Q: What does ωB97M-V//ωB97X-D3(BJ) give for gaseous PtBr2(CO) (name: dibromo(carbonyl)platinum)?
A: The proportion of Br 4p character in the extra electron's orbital in the optimised anion structure is 40 %, the proportion of Pt 5d character in the extra electron's orbital in the optimised anion structure is 37 %, the proportion of Pt 6s character in the extra electron's orbital in the optimised anion structure is 10 % and the rms radius of the added electron's orbital at the anion equilibrium geometry is 2.1 Å.

Task: estimate the ωB97M-V//ωB97X-D3(BJ) result for gaseous SF2Br (name: bromodifluorosulfur).
Answer: proportion of Br 4p character in the extra electron's orbital in the optimised anion structure 52 %, proportion of S 3p character in the extra electron's orbital in the optimised anion structure 40 %, proportion of F 2p character in the extra electron's orbital in the optimised anion structure 8 % and rms radius of the added electron's orbital at the anion equilibrium geometry 1.9 Å

Q: What does ωB97M-V//ωB97X-D3(BJ) give for gaseous SeO2Br (name: bromodioxoselenium)?
A: The proportion of Br 4p character in the extra electron's orbital in the optimised anion structure is 45 %, the proportion of O 2p character in the extra electron's orbital in the optimised anion structure is 37 %, the proportion of Se 4p character in the extra electron's orbital in the optimised anion structure is 8 %, the proportion of Se 4s character in the extra electron's orbital in the optimised anion structure is 7 % and the rms radius of the added electron's orbital at the anion equilibrium geometry is 2.1 Å.

Q: What does ωB97M-V//ωB97X-D3(BJ) give for gaseous CFBr3 (name: tribromofluoromethane)?
A: The proportion of Br 4p character in the extra electron's orbital in the optimised anion structure is 55 %, the proportion of C 2p character in the extra electron's orbital in the optimised anion structure is 20 %, the proportion of C 2s character in the extra electron's orbital in the optimised anion structure is 17 % and the rms radius of the added electron's orbital at the anion equilibrium geometry is 2.2 Å.